1. BiO2 in C2/c, (100) surface, against: InP: band alignment in G0W0 (on r²SCAN's bands) quasiparticle ionisation energy (IE) from G_0W_0 6.36 eV, depth of the G0W0 quasiparticle conduction band edge below the vacuum level 4.21 eV, G0W0 conduction band offset relative to InP 0.33 eV, G0W0 valence band offset (hole barrier) from InP 0.37 eV, minimum carrier injection barrier from InP in G0W0 0.33 eV